{"compound": "zinc blende boron nitride", "system": "Cr_i, neutral", "method": "GGA-PBEsol", "remark": "from a small supercell, whose images affect the defect strongly; rough, as a distortion around the defect is nearly unstable", "spring constant for stretching between chromium and the closest boron atom [eV/Å²]": 21.1, "bond-stretching force constant between chromium and each of its 2nd to 3rd closest boron atoms [eV/Å²]": 19.6, "Cr–B stretching force constant for the 4th nearest B atom [eV/Å²]": 17.8, "stretching force constant between chromium and each of its 2 nearest nitrogen atoms [eV/Å²]": 17.5, "Cr–N bond-stretching force constant k (3rd closest N atom) [eV/Å²]": 16.2, "bond-stretching force constant k between Cr and its 4th through 5th closest N atoms [eV/Å²]": 15.9}